Q: What does DFT-HSE06 give for a Cd vacancy (VCd) in MgCd<sub>7</sub>O<sub>8</sub> (magnesium cadmium oxide) (space group No. 156) (Wyckoff position 3d (0.5, 0.5, 0.99))?
A: The transition level above valence band (-1/-2) is 1.12 eV and the transition level below conduction band (-1/-2) is 0.34 eV.

Task: estimate the r²SCAN with HSE06 band edges result for an O vacancy (VO) in podlesnoite (BaC<sub>2</sub>Ca<sub>2</sub>F<sub>2</sub>O<sub>6</sub>) (16h site at (0.2, 0.16, 0.13)) (remark: further charges may be stable).
Answer: transition level above valence band (+2/+1) 1.78 eV, transition level below conduction band (+2/+1) 5.00 eV, transition level above valence band (+1/0) 2.63 eV and transition level below conduction band (+1/0) 4.15 eV

Q: What does DD-RSH-CAM give for a N-for-O substitution (NO) in C<sub>12</sub>H<sub>10</sub>MgO<sub>5</sub>S (space group No. 15) (at (0.02, 0.24, 0.97), Wyckoff 8f)?
A: The transition level above valence band (0/-1) is 2.88 eV and the transition level below conduction band (0/-1) is 3.15 eV.

Q: What does r²SCAN with HSE06 band edges give for B on Si's site in 27R-SiC (space group R3m) (site 3a at 0 0 0.44) (remark: further charges may be stable)?
A: The transition level above valence band (0/-1) is 0.55 eV and the transition level below conduction band (0/-1) is 2.37 eV.
Experimentally, SiC (6H, P63mc) has a defect level above the valence band of 0.73 eV (for B, deep boron acceptor, optical ionisation energy) and a defect level above the valence band of 0.3 eV (for B, acceptor, shallow level).

Q: What does DFT-HSE06 give for a Se vacancy (VSe) in Cd<sub>4</sub>SSe<sub>3</sub> (space group No. 31) (site 2a: 0 0.16 0.62) (remark: further charges may be stable)?
A: The transition level above valence band (+2/0) is 1.21 eV and the transition level below conduction band (+2/0) is 0.51 eV.

Task: estimate the r²SCAN+rVV10 with HSE06 band edges result for Mn on Al's site in Ag2Al2Te3Se (space group C2) (remark: further charges may be stable).
Answer: transition level above valence band (0/-1) 0.24 eV and transition level below conduction band (0/-1) 1.82 eV

Q: What does DFT-HSE06 give for Mg vacancy in CaMg2N2 (space group P-3m1)?
A: The transition level above valence band (-1/-2) is 0.88 eV and the transition level below conduction band (-1/-2) is 2.37 eV.

Task: estimate the DD-RSH-CAM result for the Ge self-interstitial (Ge<sub>i</sub>) in post-perovskite magnesium metagermanate (remark: further charges may be stable).
Answer: transition level above valence band (+4/+2) 3.50 eV, transition level below conduction band (+4/+2) 2.74 eV, transition level above valence band (+2/0) 5.03 eV and transition level below conduction band (+2/0) 1.21 eV

Q: What does DD-RSH-CAM give for a N-for-O substitution (NO) in brownmillerite GaO<sub>5</sub>ScSr<sub>2</sub> (4b (0.25, 0.66, 0.34))?
A: The transition level above valence band (0/-1) is 2.81 eV and the transition level below conduction band (0/-1) is 3.19 eV.

Q: What does r²SCAN with HSE06 band edges give for a N-for-O substitution (NO) in carlfriesite (CaO<sub>8</sub>Te<sub>3</sub>) (at (0.1, 0.09, 0.41), Wyckoff 8f)?
A: The transition level above valence band (+3/+2) is 0.69 eV, the transition level below conduction band (+3/+2) is 3.01 eV, the transition level above valence band (0/-1) is 1.30 eV and the transition level below conduction band (0/-1) is 2.39 eV.

Task: estimate the r²SCAN+rVV10 with HSE06 band edges result for Ga vacancy in GaAl4Sb5 (space group Imm2) (remark: further charges may be stable).
Answer: transition level above valence band (+1/-1) 0.20 eV, transition level below conduction band (+1/-1) 1.40 eV, transition level above valence band (-1/-2) 0.75 eV, transition level below conduction band (-1/-2) 0.85 eV, transition level above valence band (-2/-3) 0.86 eV and transition level below conduction band (-2/-3) 0.74 eV

Q: What does r²SCAN with HSE06 band edges give for a Li-for-Sr substitution (LiSr) in strontium germanate (space group No. 2) (lattice site 2i, frac. coords [0.42, 0.84, 0.99]) (remark: further charges may be stable)?
A: The transition level above valence band (0/-1) is 1.58 eV and the transition level below conduction band (0/-1) is 3.67 eV.

Q: What does r²SCAN with HSE06 band edges give for a Li-for-Mg substitution (LiMg) in MgN<sub>5</sub>O<sub>2</sub>P<sub>3</sub>Sr (space group No. 14) (remark: further charges may be stable)?
A: The transition level above valence band (0/-1) is 0.98 eV and the transition level below conduction band (0/-1) is 4.63 eV.

Task: estimate the r²SCAN+rVV10 with HSE06 band edges result for a P-for-S substitution (PS) in boron disulfide (space group No. 14) (at (0.39, 0.74, 0.78) on a 4e lattice site).
Answer: transition level above valence band (+1/0) 0.43 eV, transition level below conduction band (+1/0) 2.84 eV, transition level above valence band (0/-1) 2.04 eV and transition level below conduction band (0/-1) 1.22 eV

Task: estimate the DFT-HSE06 result for Nd on Ca's site in Ca2PdO4 (space group Pbam) (remark: further charges may be stable; 4f levels left out).
Answer: transition level above valence band (+1/0) 1.68 eV and transition level below conduction band (+1/0) 0.76 eV

Task: estimate the DFT-HSE06 result for a N-for-O substitution (NO) in bridgmanite (magnesium metasilicate) (crystallographic site 8d, x/a = 0.2, y/b = 0.55, z/c = 0.7).
Answer: transition level above valence band (+1/0) 1.59 eV, transition level below conduction band (+1/0) 6.35 eV, transition level above valence band (0/-1) 2.67 eV and transition level below conduction band (0/-1) 5.27 eV